DFT results

Calculations on Zr₃NbCN₃ [#123] with PBEsol+DMFT yield a maximum dynamically screened moment of a d shell in the paramagnetic state of 0.122 μ_B, a largest equal-time local magnetic moment of any d shell of 1.631 μ_B and a quasiparticle mass renormalization of 1.053. Calculations on C₁₄H₁₂Ag₂F₆N₄S₄ [#2] with r2SCAN+D3(BJ) yield a mean atomic volume of 12.6 Å3/atom. With HSE06, we obtain for TaW₄Mo₅ [#123] (remark: doubtful: it includes the strain energy of another functional's geometry) an enthalpy of formation of -0.07 eV atom⁻¹. Calculations on Fe₂Co₃Cu₃ [#115] (+1% uniaxial strain along [110]) with PBEsol yield an electronic density of states near the Fermi level (within about 0.2 eV) of 0.697 states/eV per atom, a spin polarization near EF of -51.68 %, a max. atomic spin moment ms of 2.651 μ_B, an elastic strain energy of 0.685 meV atom⁻¹ and an applied uniaxial stress (σ > 0 for tension) of 2.039 GPa. Calculations on Sb₂GaP₂As [#71] (at 10 GPa) with PBEsol yield an electronic density of states near the Fermi level (within about 0.2 eV) of 0.377 states/eV per atom. With HSE12s, we obtain for FePdAl₂ [#123] a mean atomic volume of 12.6 Å3/atom. Calculations on Y2Zr2O7 [C2/m] with HSE06 yield an a of 6.892 Å, a cell parameter along the b axis of 9.496 Å, a cell length c of 5.563 Å, a density ρ of 4.376 g cm⁻³, an average nearest-neighbor distance ⟨dNN⟩ of 2.021 Å and a lattice angle β of the conventional cell of 100.1 degrees. With RPA@r2SCAN, we obtain for MoW7 [P4/mmm] an enthalpy of formation of -0.01 eV atom⁻¹. Calculations on K3Au2Br5 [I4/mmm] with MS0 (remark: doubtful: it includes the strain energy of another functional's geometry) yield an enthalpy of formation of -0.95 eV atom⁻¹. Calculations on Cu2HgSiS3Se [Cm] with r2SCAN yield a mean atomic volume of 20.0 Å3/atom. With PBEsol, we obtain for Li2CdSTe [P3m1] a mean atomic volume of 21.7 Å3/atom. Calculations on Hf₃O [#163] with MS-B86bl yield an electronic density of states near the Fermi level (within about 0.4 eV) of 0.404 states/eV per atom. Calculations on TiW₂Al₅ [#123] (+1% uniaxial strain along [110]) with optB88-vdW yield an electronic density of states near the Fermi level (within about 0.2 eV) of 0.649 states/eV per atom. With r2SCAN, we obtain for Pd₇Al [#139] (-1.6% biaxial strain in the (001) plane) an electronic density of states near the Fermi level (within about 0.2 eV) of 1.016 states/eV per atom and an average in-plane stress (tensile positive) of -2.933 GPa. With GW (G0W0 from r2SCAN), we obtain for La2Sn2O7 [Fd-3m] (+3% uniaxial strain along [110]) a theoretical lowest direct bandgap of 4.418 eV. In experiments on unstrained La2Sn2O7 (pyrochlore, Fd-3m), the band gap is 4.5 eV. With AM05, we obtain for Bi2FeScO6 [P4/mmm] (remark: doubtful) an electronic density of states near the Fermi level (within about 0.2 eV) of 0.524 states/eV per atom and a max. atomic spin moment ms of 1.797 μ_B.